Simulation summary

ordered K0.5Li0.5HTe in Pm was studied in GGA-PBE, where its ⟨d_NN⟩ (Li site, 10-fold coordination) equals 3.062 angstrom.